First-principles data

| compound | system | method | remark | estimated outward translational kinetic energy of emitted ZrO2 far from the surface, given a recoil of 12.57 eV [eV] |
|---|---|---|---|---|
| (001) surface of monoclinic ZrO2, bare and reconstructed | recoil ejection of Zr from the surface, primary knock-on atom Zr, 0.92 Å deeper than the outermost atom, 5 Zr–O bonds to the slab, directed along the normal toward vacuum, 1.07 nm² cell, 0 K | r2SCAN molecular dynamics | not checked against measurements; may be off, as the trajectory didn't conserve energy well; the free atom's calculated spin isn't the real one's | 0.35 |